Calculated properties

zincblende GeSi [F4̄3m, No. 216], Pt at the Si position by DD-RSH-CAM → Pt–Ge nearest-neighbour bond length for charge +1 2.43 Å, off-center displacement of Pt (charge state +1) 0.03 Å, Pt–Ge nearest-neighbour bond length for charge 0 2.37 Å, off-center displacement of Pt (charge state 0) 0.21 Å, Pt–Ge nearest-neighbour bond length for charge -1 2.37 Å, off-center displacement of Pt (charge state -1) 0.19 Å
diamond-cubic Ge [Fd-3m], Pt on Ge's site by r2SCAN → Pt–Ge nearest-neighbour bond length for charge 0 2.37 Å, off-center displacement of Pt (charge state 0) 0.17 Å